DFT results

Ru₆PtNi₂ in P3̄m1, under 6 GPa pressure by r²SCAN -> lattice constant a 2.650 Å, lattice parameter c 19.18 Å, density 13.08 g/cm³, average nearest-neighbor distance 2.582 Å, shortest Ru–X distance (X in the first shell) 2.572 Å, longest Ru bond length in the first coordination shell 2.778 Å
CoMoAs₂ in P6₃/mmc by GGA-PBEsol -> E_form -0.34 eV atom⁻¹
InGa3P3Sb in P3m1 by r2SCAN0 (remark: doubtful) -> theoretical minimum direct band gap 0.859 eV
ordered Fe₂Si₁.₅Ge₁.₅ in C222, uniaxial strain ∥ [001]: +0.75% by GGA-PBEsol -> mean atomic volume 12.5 A^3/atom
Ti₅CrMn₆ in Immm by GGA-PBEsol -> N(E) within ~0.4 eV of EF 0.933 states/eV per atom
MoIr₂ in P6/mmm by HSE06 -> N(E) within ~0.2 eV of EF 0.631 states/eV per atom, average band velocity magnitude at EF 6.953 10⁵ m/s
ordered MoTe₁.₇₅Se₀.₂₅ in Cm by r2SCAN+rVV10 (remark: doubtful: two programs disagree under rev-vdW-DF2) -> hole effective mass (harmonic mean over directions) 1.584 mₑ
In₂Ga₃P₄Sb in Cm, keeping the In₂Al₃P₄Sb lattice by r²SCAN -> average nearest-neighbor distance 2.429 Å, ⟨d⟩ from the Ga site to its 4 NNs 2.434 Å
MgLi₂SiS₄ in I4̄2m by PET-OMat-S (machine-learned potential) -> bulk modulus B0 44 GPa
MgCuZn2O4 in I-42m, at 4 GPa by PBEsol+DMFT -> largest persistent d-electron local moment in the paramagnet 0.943 μ_B, largest equal-time local magnetic moment of any d shell 0.976 μ_B
In₄NPAs₂ in P3m1 by PET-MAD-S 1.6 (machine-learned potential) -> Hill shear modulus 28.48 GPa, Hill-averaged Young's modulus 75.07 GPa, elastic constant C11 105.2 GPa, elastic constant C12 51.16 GPa, elastic constant C13 42.89 GPa, elastic constant C33 136.6 GPa
Y2MnAl4Ge2 in I4/mmm by r²SCAN -> N(E) within ~0.2 eV of EF 0.347 states/eV per atom, spin polarisation near the Fermi level -29.46 %, maximum atom-resolved spin moment 2.018 μ_B
Ti₂MnNi₂CoAl₂ in P4̄m2 by PET-OMat-S (machine-learned potential) -> elastic constant C44 100.3 GPa, Poisson's ratio (Voigt–Reuss–Hill average) 0.299, longitudinal wave velocity of the polycrystalline aggregate 6.652 km s⁻¹, polycrystalline transverse sound velocity 3.564 km s⁻¹, Debye temperature derived from elastic moduli 509.7 K
Sc₄PtZnAlGa in R3m by vdW-DF2 -> N(E) within ~0.2 eV of EF 0.597 states/eV per atom
Sc3AlO6 in R3, at 9 GPa by mBJ (remark: doubtful) -> effective mass of electrons 2.60 mₑ
MgPb₂Zn₃Te₆ in P3m1, keeping the MgHg₂Zn₃Te₆ lattice by HLE16 -> effective mass of electrons 0.29 mₑ